{"formula": "hexagonal HfOsP", "sg": "P-62m", "xc": "r²SCAN", "theoretical density [g/cm3]": 14.72, "energy relative to competing phases [meV/atom]": 15, "cohesive energy of the solid [eV atom⁻¹]": 6.91, "electronic density of states at the Fermi level N(EF) [per eV per atom]": 0.62}
{"formula": "cubic BaInO3", "sg": "Pm-3m", "xc": "r²SCAN", "theoretical density [g/cm3]": 6.58, "energy relative to competing phases [meV/atom]": 140, "cohesive energy of the solid [eV atom⁻¹]": 4.60, "electronic density of states at the Fermi level N(EF) [per eV per atom]": 0.61}
{"formula": "rocksalt aluminum nitride", "xc": "r²SCAN", "theoretical density [g/cm3]": 4.14, "energy relative to competing phases [meV/atom]": 168, "cohesive energy of the solid [eV atom⁻¹]": 5.65, "measured": "AlN (wurtzite, P63mc): density 3.26 g/cm³ (300 K), cohesive energy 5.8 eV per atom"}
{"formula": "monoclinic NaSeO2F", "sg": "Cc", "xc": "r²SCAN", "theoretical density [g/cm3]": 3.37, "energy relative to competing phases [meV/atom]": 41, "cohesive energy of the solid [eV atom⁻¹]": 3.60}
{"formula": "orthorhombic CsLiHfTe3", "sg": "Cmcm", "xc": "r²SCAN", "theoretical density [g/cm3]": 5.78, "energy relative to competing phases [meV/atom]": 14, "cohesive energy of the solid [eV atom⁻¹]": 3.74}
{"formula": "orthorhombic CsCuMgTe2", "sg": "Cccm", "xc": "r2SCAN+rVV10", "theoretical density [g/cm3]": 5.09, "energy relative to competing phases [meV/atom]": 27, "cohesive energy of the solid [eV atom⁻¹]": 3.23}
{"formula": "tetragonal zirconium dihydride", "xc": "r²SCAN", "theoretical density [g/cm3]": 5.64, "cohesive energy of the solid [eV atom⁻¹]": 4.09, "electronic density of states at the Fermi level N(EF) [per eV per atom]": 0.18, "measured": "density 5.61 g/cm³ (fct), cohesive energy 4.19 eV per atom"}
{"formula": "cubic Ba2ZnBr6", "sg": "Fm-3m", "xc": "r²SCAN", "theoretical density [g/cm3]": 5.03, "energy relative to competing phases [meV/atom]": 107, "cohesive energy of the solid [eV atom⁻¹]": 3.45}
{"formula": "tetragonal ordered Ge0.5Si0.5S2", "sg": "P-42c", "xc": "r2SCAN+D4", "theoretical density [g/cm3]": 2.94, "energy relative to competing phases [meV/atom]": 34}
{"formula": "monoclinic NbS2Br2", "sg": "C2/m", "xc": "r2SCAN+rVV10", "theoretical density [g/cm3]": 4.33, "energy relative to competing phases [meV/atom]": -52, "cohesive energy of the solid [eV atom⁻¹]": 4.19}
{"formula": "CsBaP", "sg": "P63/mmc", "xc": "r2SCAN+rVV10", "theoretical density [g/cm3]": 4.93, "cohesive energy of the solid [eV atom⁻¹]": 3.06}
{"formula": "tetragonal CaLaBi", "sg": "I4/mmm", "xc": "r2SCAN+rVV10", "theoretical density [g/cm3]": 6.47, "energy relative to competing phases [meV/atom]": 13, "cohesive energy of the solid [eV atom⁻¹]": 3.92, "electronic density of states at the Fermi level N(EF) [per eV per atom]": 0.54}
{"formula": "tetragonal Hf2GaSbPo2", "sg": "P-4m2", "xc": "r2SCAN+rVV10", "theoretical density [g/cm3]": 11.23, "cohesive energy of the solid [eV atom⁻¹]": 4.55, "electronic density of states at the Fermi level N(EF) [per eV per atom]": 0.132}
{"formula": "monoclinic Na2Pb2O3", "sg": "C2", "xc": "r²SCAN", "theoretical density [g/cm3]": 6.62, "cohesive energy of the solid [eV atom⁻¹]": 3.67}
{"formula": "tetragonal BaTeS2", "sg": "P-42_1m", "xc": "r2SCAN+rVV10", "theoretical density [g/cm3]": 5.08, "energy relative to competing phases [meV/atom]": -13, "cohesive energy of the solid [eV atom⁻¹]": 4.03}
{"formula": "monoclinic Ca2ThHfAs4", "sg": "P2/m", "xc": "r2SCAN+rVV10", "theoretical density [g/cm3]": 6.58, "energy relative to competing phases [meV/atom]": 41, "cohesive energy of the solid [eV atom⁻¹]": 5.15, "electronic density of states at the Fermi level N(EF) [per eV per atom]": 0.02}